DFT results

* Ga3PAs2 (space group Pm, No. 6): DFT (PBEsol) electron effective mass 0.05 m0
* Cs2PbF2Cl2 (space group I4/mmm, No. 139): hybrid DFT (HSE06) electron effective mass 0.56 m0
* CaZn3Ta4N4O8 (space group P-42m, No. 111): DFT (r2SCAN) electron effective mass 0.23 m0
* Ca4TeSF4 (space group Cmmm): hybrid DFT (HSE06) (remark: doubtful) electron effective mass 1.13 m0
* In3Ga3STe5 (space group Cm), sheet, 2 layers: r²SCAN+D3(BJ) electron effective mass 0.31 m0
* M-DyNbO4: HSEsol (remark: doubtful) electron effective mass 1.39 m0
* K2Sn4SeS7 (space group P1, No. 1): DFT (PBEsol) electron effective mass 0.81 m0
* LaBiO4 (space group C2/c, No. 15): DFT (PBEsol) electron effective mass 0.37 m0
* GaB4As5 (space group Imm2): DFT (r2SCAN) (remark: doubtful) electron effective mass 0.29 m0
* Ba2SrMg3O6 (space group C2, No. 5): DFT (PBEsol) electron effective mass 0.40 m0
* GaAlS3 (space group R3c, No. 161): DFT (PBEsol) electron effective mass 0.17 m0
* Ba2Sr2S3O (space group I4/mmm, No. 139): DFT (PBEsol) electron effective mass 0.44 m0
* TeSe2 (space group C2, No. 5), two-dimensional crystal, 1 monolayer: HSE06+D3 electron effective mass 0.43 m0
* SrMgBiI (space group R-3m): r²SCAN+D3(BJ) electron effective mass 0.36 m0
* SrYAgSTe2 (space group Cmcm, No. 63): DFT (PBEsol) electron effective mass 0.51 m0
* Cs3KSc2In2O8 (space group C2/m, No. 12): DFT (r2SCAN) electron effective mass 0.51 m0